First-principles data

harmonic transition-state theory on optB88-vdW//rev-vdW-DF2 predicts that breakdown of Ir(CH₂CHCH₂)₂ already adsorbed on iridium (111) into Ir(CH₂CHCH₂)* and CH₂CHCH₂* (remark: the same calculation in rev-vdW-DF2 missed its lab check on barriers; the saddle is mainly another motion than the bond's breaking) has a log10 of the rate constant of the forward reaction in s⁻¹ at 200 °C of 7.0, a log10 of the rate constant of the forward reaction in s⁻¹ at 300 °C of 8.0, a log10 of the rate constant of the forward reaction in s⁻¹ at 400 °C of 8.8 and a log10 k_b (s⁻¹ per site, unit coverages) at 300 °C of 5.3.
harmonic transition-state theory on RPBE//rev-vdW-DF2 gives CHNH₂* ⟶ CNH₂* + H* at the Al-terminated (110) facet of γ-phase TiAl a log10 of the rate constant of the forward reaction in s⁻¹ at 200 °C of 10.8, a log10 of the rate constant of the forward reaction in s⁻¹ at 300 °C of 11.3, a log10 of the rate constant of the forward reaction in s⁻¹ at 400 °C of 11.6 and a log10 k_b (s⁻¹ per site, unit coverages) at 300 °C of 5.4.
harmonic transition-state theory on r2SCAN+rVV10//rev-vdW-DF2 predicts that ZnF + H → Zn + HF (all species adsorbed on Ru(0001)) (remark: the same calculation in rev-vdW-DF2 missed its lab check on barriers; the saddle is only one stage's, and another may be higher; DFT didn't follow the whole path) has a log10 k_fwd (s⁻¹ per site, unit coverages) at 200 °C of 1.2, a log10 k_fwd (s⁻¹ per site, unit coverages) at 300 °C of 3.3, a log10 k_fwd (s⁻¹ per site, unit coverages) at 400 °C of 4.7 and a log10 k_b (s⁻¹ per site, unit coverages) at 300 °C of 12.5.
harmonic transition-state theory on optB88-vdW//rev-vdW-DF2 predicts that Cl atom transfer from adsorbed SiClF to the Si-terminated CoSi₂(111) surface, leaving SiF* (remark: the same calculation in rev-vdW-DF2 missed its lab check on barriers) has a log10 of the rate constant of the forward reaction in s⁻¹ at 200 °C of 4.1, a log10 of the rate constant of the forward reaction in s⁻¹ at 300 °C of 5.6, a log10 of the rate constant of the forward reaction in s⁻¹ at 400 °C of 6.6 and a log10 k_b (s⁻¹ per site, unit coverages) at 300 °C of 8.2.
harmonic transition-state theory on RPBE//rev-vdW-DF2 predicts that SiClCH₃(ads) → SiCH₃(ads) + Cl(ads) on the Cu(111) surface has a log10 of the rate constant of the forward reaction in s⁻¹ at 200 °C of 7.9, a log10 of the rate constant of the forward reaction in s⁻¹ at 300 °C of 8.7, a log10 of the rate constant of the forward reaction in s⁻¹ at 400 °C of 9.3 and a log10 k_b (s⁻¹ per site, unit coverages) at 300 °C of 9.7.
harmonic transition-state theory on optB88-vdW//rev-vdW-DF2 gives the reaction SiH3I* → SiH3* + I* on Si-terminated Mo3Si(110) (remark: the same calculation in rev-vdW-DF2 missed its lab check on barriers; it probably has a faster way to split) a log10 of the rate constant of the forward reaction in s⁻¹ at 200 °C of 11.8, a log10 of the rate constant of the forward reaction in s⁻¹ at 300 °C of 11.9, a log10 of the rate constant of the forward reaction in s⁻¹ at 400 °C of 12.0, a log10 k_b (s⁻¹ per site, unit coverages) at 300 °C of 9.6 and a log10 of the fraction of gas-phase collisions with the surface that lead to reaction at 300 °C of 0.0.
harmonic transition-state theory on rev-vdW-DF2 gives the reaction Mo((CH3)3CN)Cl* → Mo((CH3)3CN)* + Cl* on Mo(110) (remark: this method missed its lab check on barriers) a log10 of the rate constant of the forward reaction in s⁻¹ at 200 °C of 8.9, a log10 of the rate constant of the forward reaction in s⁻¹ at 300 °C of 9.5 and a log10 of the rate constant of the forward reaction in s⁻¹ at 400 °C of 10.0.
harmonic transition-state theory on r2SCAN+rVV10//rev-vdW-DF2 gives the reaction Cu(dmap)2* → Cu(CH3N(CH3)CH2CH(CH2)O)(dmap)* + H* on Al-terminated θ-CuAl2(001) precovered with 15.9 Al per nm² (1.83 nm² cell, dmap: 1-dimethylamino-2-propoxide) (remark: the same calculation in rev-vdW-DF2 missed its lab check on clean surfaces' barriers; an adsorbed state may be short-lived; the surface itself rearranges; only an estimate, as no saddle converged; may be too fast, as any rise to the separated fragments isn't counted) a log10 of the rate constant of the forward reaction in s⁻¹ at 200 °C of -9.3, a log10 of the rate constant of the forward reaction in s⁻¹ at 300 °C of -5.8 and a log10 of the rate constant of the forward reaction in s⁻¹ at 400 °C of -3.2.
harmonic transition-state theory on r2SCAN+rVV10//rev-vdW-DF2 gives the reaction RuO(OH)* → RuO* + OH* on Ru/Si-terminated CsCl-type RuSi(110) (remark: the same calculation in rev-vdW-DF2 missed its lab check on barriers) a log10 of the rate constant of the forward reaction in s⁻¹ at 200 °C of 3.2, a log10 of the rate constant of the forward reaction in s⁻¹ at 300 °C of 4.9, a log10 of the rate constant of the forward reaction in s⁻¹ at 400 °C of 6.1 and a log10 k_b (s⁻¹ per site, unit coverages) at 300 °C of 8.2.
harmonic transition-state theory on RPBE//rev-vdW-DF2 predicts that N loss from adsorbed CH₃N to give CH₃* and N* on β-Mo₂N(001) with Mo/N termination has a log10 of the rate constant of the forward reaction in s⁻¹ at 200 °C of 1.6, a log10 of the rate constant of the forward reaction in s⁻¹ at 300 °C of 3.5, a log10 of the rate constant of the forward reaction in s⁻¹ at 400 °C of 4.9 and a log10 k_b (s⁻¹ per site, unit coverages) at 300 °C of 1.1.
harmonic transition-state theory on r2SCAN+rVV10//rev-vdW-DF2 predicts that the elementary step SiH₃Br* → SiH₃* + Br* on the Si-terminated (210) surface of TiSi (cell with b < c < a) (remark: the same calculation in rev-vdW-DF2 missed its lab check on barriers; it probably has a faster way to split) has a log10 of the rate constant of the forward reaction in s⁻¹ at 200 °C of 12.4, a log10 of the rate constant of the forward reaction in s⁻¹ at 300 °C of 12.4, a log10 of the rate constant of the forward reaction in s⁻¹ at 400 °C of 12.4, a log10 k_b (s⁻¹ per site, unit coverages) at 300 °C of 10.4 and a log10 of the fraction of gas-phase collisions with the surface that lead to reaction at 300 °C of 0.0.
harmonic transition-state theory on rev-vdW-DF2 gives the reaction Ti(CH3CH(CH3)O)4* → Ti(CH3CH(CH3)O)3(CH3C(CH3)O)* + H* on N/Ti-terminated TiN(100) (remark: this method missed its lab check on barriers; the barrier may be too low, as DFT didn't follow the whole path) a log10 of the rate constant of the forward reaction in s⁻¹ at 200 °C of -4.9, a log10 of the rate constant of the forward reaction in s⁻¹ at 300 °C of -1.8, a log10 of the rate constant of the forward reaction in s⁻¹ at 400 °C of 0.4, a log10 k_b (s⁻¹ per site, unit coverages) at 300 °C of 9.4 and a log10 of the fraction of gas-phase collisions with the surface that lead to reaction at 300 °C of 0.0.
harmonic transition-state theory on RPBE//rev-vdW-DF2 gives breakdown of Rh(CH₂CHCH₂)(CO)₂ already adsorbed on rhodium (111) into Rh(CH₂CHCH₂)(CO)* and CO* a log10 of the rate constant of the forward reaction in s⁻¹ at 200 °C of 11.1, a log10 of the rate constant of the forward reaction in s⁻¹ at 300 °C of 11.5, a log10 of the rate constant of the forward reaction in s⁻¹ at 400 °C of 11.7, a log10 k_b (s⁻¹ per site, unit coverages) at 300 °C of 9.7 and a log10 of the fraction of gas-phase collisions with the surface that lead to reaction at 300 °C of 0.0.
harmonic transition-state theory on rev-vdW-DF2 predicts that the reaction Rh(Me-amd)(CO)2* → Rh(CO)2* + Me-amd* on Si-terminated MnP-type RhSi(011) (axes b < a < c) (Me-amd: N,N'-dimethylacetamidinate) (remark: this method missed its lab check on barriers; no saddle, as the path falls straight to the products) has a log10 of the rate constant of the forward reaction in s⁻¹ at 200 °C of 12.6, a log10 of the rate constant of the forward reaction in s⁻¹ at 300 °C of 12.6, a log10 of the rate constant of the forward reaction in s⁻¹ at 400 °C of 12.6 and a log10 of the fraction of gas-phase collisions with the surface that lead to reaction at 300 °C of 0.0.
harmonic transition-state theory on r2SCAN+rVV10//rev-vdW-DF2 gives the reaction Ni(EtCp)2* → Ni(EtCp)* + (EtCp)* on Ni-terminated δ-Ni2Si(100) (axes b < a < c) (remark: the same calculation in rev-vdW-DF2 missed its lab check on barriers; the path may rise further; only an estimate, as no saddle converged) a log10 of the rate constant of the forward reaction in s⁻¹ at 200 °C of 5.5, a log10 of the rate constant of the forward reaction in s⁻¹ at 300 °C of 6.7, a log10 of the rate constant of the forward reaction in s⁻¹ at 400 °C of 7.5, a log10 k_b (s⁻¹ per site, unit coverages) at 300 °C of -17.4 and a log10 of the fraction of gas-phase collisions with the surface that lead to reaction at 300 °C of 0.0.
harmonic transition-state theory on rev-vdW-DF2 gives the reaction SiI* + H* → HI* + Si* on Si-terminated tetragonal MoSi2(112) precovered with 7.3 Si per nm² (1.24 nm² cell) (remark: this method missed its lab check on clean surfaces' barriers; the surface itself rearranges; the layer rearranges into a lower form than its reference; an adsorbed state may be short-lived; the search may have missed a lower arrangement of the layer; only an estimate, as no saddle converged) a log10 k_fwd (s⁻¹ per site, unit coverages) at 200 °C of -12.0, a log10 k_fwd (s⁻¹ per site, unit coverages) at 300 °C of -7.8 and a log10 k_fwd (s⁻¹ per site, unit coverages) at 400 °C of -4.9.
harmonic transition-state theory on rev-vdW-DF2 predicts that the reaction TaCp(CO)2* → Ta(CO)2* + (Cp)* on Al-terminated Al3Ta(110) (remark: this method missed its lab check on barriers; a much lower path may exist; DFT didn't follow the whole path) has a log10 of the rate constant of the forward reaction in s⁻¹ at 200 °C of -5.0, a log10 of the rate constant of the forward reaction in s⁻¹ at 300 °C of -1.5, a log10 of the rate constant of the forward reaction in s⁻¹ at 400 °C of 1.0 and a log10 k_b (s⁻¹ per site, unit coverages) at 300 °C of 6.3.
harmonic transition-state theory on rev-vdW-DF2 gives scission of chemisorbed NO into adsorbed N and O on C54-TiSi₂(111) terminated by Si (remark: this method missed its lab check on barriers) a log10 of the rate constant of the forward reaction in s⁻¹ at 200 °C of 12.7, a log10 of the rate constant of the forward reaction in s⁻¹ at 300 °C of 12.8, a log10 of the rate constant of the forward reaction in s⁻¹ at 400 °C of 12.9 and a log10 k_b (s⁻¹ per site, unit coverages) at 300 °C of -14.1.
harmonic transition-state theory on RPBE//rev-vdW-DF2 predicts that breakdown of Co(CH₂CHCH₂)(CO)₂ already adsorbed on cobalt (0001) into Co(CO)₂* and CH₂CHCH₂* has a log10 of the rate constant of the forward reaction in s⁻¹ at 200 °C of 5.9, a log10 of the rate constant of the forward reaction in s⁻¹ at 300 °C of 7.1, a log10 of the rate constant of the forward reaction in s⁻¹ at 400 °C of 7.9 and a log10 k_b (s⁻¹ per site, unit coverages) at 300 °C of 6.4.
harmonic transition-state theory on r2SCAN+rVV10//rev-vdW-DF2 predicts that AlH₂F(ads) → AlH₂(ads) + F(ads) on RhAl(110) with mixed Al/Rh termination (remark: the same calculation in rev-vdW-DF2 missed its lab check on barriers; the saddle has no imaginary mode on a rigid slab) has a log10 of the rate constant of the forward reaction in s⁻¹ at 200 °C of -4.4, a log10 of the rate constant of the forward reaction in s⁻¹ at 300 °C of -1.6, a log10 of the rate constant of the forward reaction in s⁻¹ at 400 °C of 0.4, a log10 k_b (s⁻¹ per site, unit coverages) at 300 °C of 10.3 and a log10 of the fraction of gas-phase collisions with the surface that lead to reaction at 300 °C of 0.0.
harmonic transition-state theory on optB88-vdW//rev-vdW-DF2 gives the splitting of COOH* into CO* and OH* on the scandium/silicon-terminated (010) face of ScSi (c the shortest axis, b the longest) (remark: the same calculation in rev-vdW-DF2 missed its lab check on barriers; the program warned about an electronic state; the saddle is mainly another motion than the bond's breaking) a log10 of the rate constant of the forward reaction in s⁻¹ at 200 °C of 9.7, a log10 of the rate constant of the forward reaction in s⁻¹ at 300 °C of 10.3, a log10 of the rate constant of the forward reaction in s⁻¹ at 400 °C of 10.7 and a log10 k_b (s⁻¹ per site, unit coverages) at 300 °C of -2.3.
harmonic transition-state theory on rev-vdW-DF2 predicts that the reaction acac* → CH3CCHC(CH3)O* + O* on Al/Ni-terminated NiAl(110) (acac: acetylacetonate) (remark: this method missed its lab check on barriers) has a log10 of the rate constant of the forward reaction in s⁻¹ at 200 °C of 5.8, a log10 of the rate constant of the forward reaction in s⁻¹ at 300 °C of 6.7, a log10 of the rate constant of the forward reaction in s⁻¹ at 400 °C of 7.4 and a log10 k_b (s⁻¹ per site, unit coverages) at 300 °C of 7.2.
harmonic transition-state theory on RPBE//rev-vdW-DF2 gives the surface reaction CH₂CH* + O* ⟶ C₂H₂* + OH* on the Ni(111) slab a log10 k_fwd (s⁻¹ per site, unit coverages) at 200 °C of 2.9, a log10 k_fwd (s⁻¹ per site, unit coverages) at 300 °C of 4.7, a log10 k_fwd (s⁻¹ per site, unit coverages) at 400 °C of 6.0 and a log10 k_b (s⁻¹ per site, unit coverages) at 300 °C of 1.5.
harmonic transition-state theory on rev-vdW-DF2 predicts that F atom transfer from adsorbed AlH(CH₃)F to the Al-terminated RuAl(100) surface, leaving AlH(CH₃)* (remark: this method missed its lab check on barriers) has a log10 of the rate constant of the forward reaction in s⁻¹ at 200 °C of 2.3, a log10 of the rate constant of the forward reaction in s⁻¹ at 300 °C of 4.2, a log10 of the rate constant of the forward reaction in s⁻¹ at 400 °C of 5.6, a log10 k_b (s⁻¹ per site, unit coverages) at 300 °C of 10.1 and a log10 of the fraction of gas-phase collisions with the surface that lead to reaction at 300 °C of 0.0.
harmonic transition-state theory on r2SCAN+rVV10//rev-vdW-DF2 predicts that the reaction CH3OH* → CH2OH* + H* on Si-terminated Mo5Si3(110) (remark: the same calculation in rev-vdW-DF2 missed its lab check on barriers) has a log10 of the rate constant of the forward reaction in s⁻¹ at 200 °C of 2.8, a log10 of the rate constant of the forward reaction in s⁻¹ at 300 °C of 4.5, a log10 of the rate constant of the forward reaction in s⁻¹ at 400 °C of 5.7, a log10 k_b (s⁻¹ per site, unit coverages) at 300 °C of 2.8 and a log10 of the fraction of gas-phase collisions with the surface that lead to reaction at 300 °C of -5.9.
harmonic transition-state theory on rev-vdW-DF2 predicts that F atom transfer from adsorbed SiClF₂ to the Si-terminated TaSi₂(101̄2) surface, leaving SiClF* (remark: this method missed its lab check on barriers) has a log10 of the rate constant of the forward reaction in s⁻¹ at 200 °C of 9.7, a log10 of the rate constant of the forward reaction in s⁻¹ at 300 °C of 10.4 and a log10 of the rate constant of the forward reaction in s⁻¹ at 400 °C of 10.9.
harmonic transition-state theory on r2SCAN+rVV10//rev-vdW-DF2 gives H atom transfer from adsorbed CH₃NH to the Al-terminated Al₃Ti(110) surface, leaving CH₂NH* (remark: the same calculation in rev-vdW-DF2 missed its lab check on barriers) a log10 of the rate constant of the forward reaction in s⁻¹ at 200 °C of -2.3, a log10 of the rate constant of the forward reaction in s⁻¹ at 300 °C of 0.2, a log10 of the rate constant of the forward reaction in s⁻¹ at 400 °C of 2.1 and a log10 k_b (s⁻¹ per site, unit coverages) at 300 °C of 8.0.
harmonic transition-state theory on r2SCAN+rVV10//rev-vdW-DF2 predicts that the reaction SiCl* + H* → HCl* + Si* on Co/Si-terminated CoSi(100) (remark: the same calculation in rev-vdW-DF2 missed its lab check on barriers; the slab's lower magnetic state isn't used) has a log10 k_fwd (s⁻¹ per site, unit coverages) at 200 °C of 1.8, a log10 k_fwd (s⁻¹ per site, unit coverages) at 300 °C of 3.8, a log10 k_fwd (s⁻¹ per site, unit coverages) at 400 °C of 5.2 and a log10 k_b (s⁻¹ per site, unit coverages) at 300 °C of 11.4.